Calculated properties

Task: estimate the PET-OMat-S (machine-learned potential) result for MgCrIn4Se8 (space group R3m) (remark: without LO-TO splitting).
Answer: ω_max(Γ) 244 cm⁻¹

Q: What does DFT-PBEsol give for B2 NiMn (space group Pm-3m) (+1% biaxial strain in the (001) plane, other dimensions held)?
A: The electronic density of states near the Fermi level (within about 0.2 eV) is 0.769 states/eV per atom, the mean Fermi speed is 3.299 10⁵ m/s, the spin polarisation of the electronic states near the Fermi level is -65.33 %, the highest spin magnetic moment among all atomic sites is 3.451 μ_B, the MCA energy (positive for easy-axis anisotropy) is 0.006 meV atom⁻¹ and the magneto-crystalline anisotropy energy (MAE) per volume (positive values favour an easy axis) is 0.081 MJ/m³.

Task: estimate the DFT (r2SCAN) result for MnGe7SeTe7 (space group Cm, #8).
Answer: ρ 5.923 g/cm3, mean nearest-neighbour distance 2.761 angstrom, a-axis length 14.58 angstrom, lattice constant b 4.168 angstrom, lattice parameter c 14.33 angstrom and cell angle beta (conventional cell) 98.65 degrees

Q: What does DFT (r2SCAN) give for MnAu9Cu2 (space group P4/mmm, #123) (under an applied pressure of 5 GPa)?
A: The ΔV/V is -3.016 %.

Task: estimate the DFT-PBEsol result for TiAu (space group Pm-3m, #221) (in the WAu lattice) (remark: doubtful).
Answer: magnetization M 0.4 μ_B/atom

Task: estimate the MS-B86bl result for CrCo3 (space group Pmmn, #59) (remark: doubtful).
Answer: electronic density of states near the Fermi level (within about 0.2 eV) 0.799 states/eV per atom, spin polarisation of the electronic states near the Fermi level -23.50 % and highest spin magnetic moment among all atomic sites 1.557 μ_B

Task: estimate the hybrid DFT (HSE06) result for a two-dimensional structure of Cs2O.
Answer: calculated bandgap 1.3 eV

Task: estimate the DFT (r2SCAN) result for Hf3Ta4TiSi4 (space group Amm2) (+1% biaxial strain in the (001) plane).
Answer: a-axis length 5.170 angstrom, lattice constant b 8.942 angstrom, lattice parameter c 8.832 angstrom, ρ 11.55 g/cm3, mean nearest-neighbour distance 2.628 angstrom and distance from tantalum to the closest atom in its first coordination shell 2.659 angstrom

Task: estimate the BEEF-vdW result for VFe2Pd6 (space group Fmmm) (remark: doubtful: it includes the strain energy of another functional's geometry).
Answer: heat of formation -0.1 eV/atom

Task: estimate the DFT (LDA) result for C6H6N2O5 (space group P21/c).
Answer: calculated Eg^dir 2.278 eV

Task: estimate the DFT (r2SCAN) result for ZrAgSi (space group I4/mmm).
Answer: heat of formation -0.5 eV/atom

Q: What does optB88-vdW give for epsilon-Ag3Sn (space group Pmmn, #59)?
A: The electronic density of states near the Fermi level (within about 0.2 eV) is 0.277 states/eV per atom.

Q: What does hybrid DFT (HSE06) give for Cs2InH5 (space group P4/mmm, #123)?
A: The heat of formation is -0.1 eV/atom.

Q: What does SG4 give for MoRu4Al3 (space group Cmmm, #65)?
A: The electronic density of states near the Fermi level (within about 0.4 eV) is 0.405 states/eV per atom.

Task: estimate the DFT (r2SCAN) result for SrCuMnGe2 (space group F222, #22) (F222 ordering) (remark: not the ground state).
Answer: magnetization M 0.8 μ_B/atom

Q: What does DFT (LDA) give for AgNiI4 (space group C2) (+1.5% shear strain between [010] and [100])?
A: The magnetization M is 0.0 μ_B/atom.

Q: What does DFT (r2SCAN) give for SbAs3S4Te2 (space group Cm) (remark: doubtful)?
A: The conduction-band effective mass is 0.78 m₀.

Task: estimate the DFT (LDA) result for Mo4CrW5Co2 (space group C2/m, #12) (in the Mo4Mn5CrCo2 lattice).
Answer: electronic density of states near the Fermi level (within about 0.4 eV) 0.890 states/eV per atom

Task: estimate the r2SCAN+SOC result for BaSrAu3Al4As (space group Pmm2, #25).
Answer: electronic density of states near the Fermi level (within about 0.2 eV) 0.451 states/eV per atom

Task: estimate the DFT (r2SCAN) result for SrLa3Te4 (space group Cmmm, #65).
Answer: a-axis length 9.261 angstrom, lattice constant b 13.06 angstrom, lattice parameter c 4.605 angstrom, ρ 6.051 g/cm3 and mean nearest-neighbour distance 3.260 angstrom

Q: What does DFT (r2SCAN) give for Nb3VPt8 (space group Immm, #71)?
A: The ρ is 16.47 g/cm3, the mean nearest-neighbour distance is 2.718 angstrom, the a-axis length is 4.767 angstrom, the lattice constant b is 8.394 angstrom, the lattice parameter c is 9.527 angstrom and the V-site bond length averaged over the 10 nearest neighbours is 2.742 angstrom.

Task: estimate the vdW-DF3-opt1 result for C (space group R-3m, #166) (under uniaxial strain of +0.5% in the [0001] direction).
Answer: energy relative to the unstrained structure -0.052 meV atom⁻¹ and axial stress under uniaxial loading (tensile positive) 0.218 GPa

Task: estimate the hybrid DFT (HSE06) result for Zr4PtSi4 (space group C2/m, #12).
Answer: electronic density of states near the Fermi level (within about 0.2 eV) 0.417 states/eV per atom

Task: estimate the DFT-PBEsol result for TaMnCo2 (space group P4/mmm, #123) (uud state).
Answer: calculated bandgap 0.0 eV

Q: What does rev-vdW-DF2 give for TiSn4S10 (space group P-3m1, #164)?
A: The mh* (harmonic average over directions) is 1.357 m₀.

Task: estimate the DFT (r2SCAN) result for La3AgO6 (space group P2/m, #10).
Answer: polycrystalline transverse sound velocity 2.227 km s⁻¹ and Debye characteristic temperature from elastic data 300.4 K

Q: What does rev-vdW-DF2 give for O1-NiO2 (space group P-3m1, #164)?
A: The elastic tensor component C33 is 39.53 GPa, the elastic tensor component C44 is 11.06 GPa and the Poisson's ratio (Voigt–Reuss–Hill average) is 0.245.

Q: What does PET-OMat-S (machine-learned potential) give for ordered Si0.5Ge0.5 (space group P6_3mc, #186)?
A: The elastic tensor component C44 is 47.77 GPa, the Poisson's ratio (Voigt–Reuss–Hill average) is 0.204, the Vickers hardness HV from an empirical formula is 8.110 GPa, the longitudinal wave velocity of the polycrystalline aggregate is 6.159 km s⁻¹, the polycrystalline transverse sound velocity is 3.755 km s⁻¹ and the Debye characteristic temperature from elastic data is 441.0 K.

Q: What does DFT-PBEsol give for Sn5SSe3Te (space group R3m, #160) (under an applied pressure of 4 GPa)?
A: The a-axis length is 4.146 angstrom, the lattice parameter c is 50.35 angstrom, the ρ is 6.580 g/cm3, the mean nearest-neighbour distance is 2.902 angstrom, the distance from selenium to the closest atom in its first coordination shell is 2.912 angstrom and the maximum first-shell Se–neighbour separation r_max is 2.919 angstrom.

Task: estimate the HSE03 result for FeAu2In (space group Pmmm) (+1.5% uniaxial strain along [100]) (remark: doubtful: it relaxed to a cell whose proportions differ from the given one's by over 8%).
Answer: electronic density of states near the Fermi level (within about 0.4 eV) 0.342 states/eV per atom, highest spin magnetic moment among all atomic sites 3.514 μ_B, energy relative to the unstrained structure -4.807 meV atom⁻¹ and axial stress under uniaxial loading (tensile positive) -1.017 GPa

Q: What does DFT-PBEsol give for CoPt4 (space group R-3m, #166) (ferromagnetic alignment)?
A: The volume is 14 Å³ per atom.

Task: estimate the LAK result for BaMoSe4 (space group I4_1/a, #88).
Answer: mh* (harmonic average over directions) 1.052 m₀